AlKSSe (space group P-1), P-1 atomic arrangement with 43% mixed pairs by DFT-HSE06 => formation energy from the elements -1.35 eV atom⁻¹
CdHg<sub>4</sub>Se<sub>2</sub>Te<sub>3</sub> (space group R3m) by DFT (LDA) (remark: doubtful: it includes the strain energy of another functional's geometry) => formation energy from the elements -0.19 eV atom⁻¹
AuGa<sub>3</sub>Sc<sub>2</sub> (space group P3m1) by LAK (remark: doubtful: it includes the strain energy of another functional's geometry) => formation energy from the elements -0.66 eV atom⁻¹
Ga<sub>2</sub>V (space group Fddd) by rMS-RPBEl (remark: doubtful: it includes the strain energy of another functional's geometry) => formation energy from the elements -0.09 eV atom⁻¹